According to GGA-PBEsol, SnGeSi [P3m1] has a density of states within about 0.4 eV of the Fermi level of 0.106 states/eV per atom. According to DFT-LDA, a neutral lattice vacancy (site 2 of 2) in monoclinic elemental silver (Ag) [C2/m] (27-atom simulation cell) has a density of states within about 0.4 eV of the Fermi level of 0.256 states/eV per atom. At the GGA-PBEsol level, trigonal Zr₂HfCN₂ [P3m1] shows a density of states within about 0.4 eV of the Fermi level of 0.279 states/eV per atom. According to GGA-PBEsol, silver at a substitutional site in fcc copper (1/27 substitution) has a density of states within about 0.4 eV of the Fermi level of 0.294 states/eV per atom. According to GGA-PBE, B substituting for N (next to 6 Zr) in Zr2NbN3 [P-3m1] (1 in 12) has a density of states within about 0.4 eV of the Fermi level of 0.340 states/eV per atom. According to GGA-PBE, Mo substituting for W in Ti3WCN [Imm2] (20% Mo) has a density of states within about 0.4 eV of the Fermi level of 0.518 states/eV per atom. At the revPBE level, a (112̄0) slab of nickeline (nickel arsenide) (9.1 Å thick film) shows a density of states within about 0.4 eV of the Fermi level of 0.586 states/eV per atom. At the GGA-PBEsol level, a neutral vacancy on the nitrogen sublattice in rhombohedral Nb₂CN [R3̄m] (28-atom simulation cell) shows a density of states within about 0.4 eV of the Fermi level of 0.334 states/eV per atom. At the GGA-PBEsol level, the orthorhombic platinum silicide (010) surface [Pnma] (7.2 Å thick film) shows a density of states within about 0.4 eV of the Fermi level of 0.393 states/eV per atom. At the GGA-PBE level, a neutral hydrogen interstitial defect in trigonal VTa₂C₃ [P3̄m1] (24-atom simulation cell) shows a density of states within about 0.4 eV of the Fermi level of 0.351 states/eV per atom. According to r²SCAN+D3(BJ), a substitutional fluorine impurity at the oxygen site (next to 2 Ti) in orthorhombic NbTiBa₂O₆ [Cmmm] (1/18 substitution) has a density of states within about 0.4 eV of the Fermi level of 0.259 states/eV per atom. According to r²SCAN, a substitutional indium impurity at the aluminum site in rhombohedral AlGaNAs [R3m] (1/7 substitution) has a density of states within about 0.4 eV of the Fermi level of 0.156 states/eV per atom.